DFT results

cubic PbCoFeCr [#216], lattice parameters set to CrFeCoGe values; HISS; theoretical band gap 0.00 eV
orthorhombic ScZrY2P2 [#71], ε_biax = +1.6% in the (001) plane, all other strains zero; r2SCAN; theoretical band gap 0.00 eV
trigonal Mn2Ni3Co [#156]; PBEsol+DMFT; theoretical band gap 0.00 eV
tetragonal Ga4GeAs2Se [#121]; HSE06; theoretical band gap 1.19 eV